| formula | method | remark | activation energy in the easiest direction minus the bulk's [eV] | activation energy in the easiest direction minus the bulk's, plus the segregation energy [eV] |
|---|---|---|---|---|
| diffusion of Ga along the (10-12)[1-210] symmetric tilt GB in hcp Ru | PBEsol | the same calculation in r2SCAN missed its lab check; may depend on the cell's width | -1.24 | -1.90 |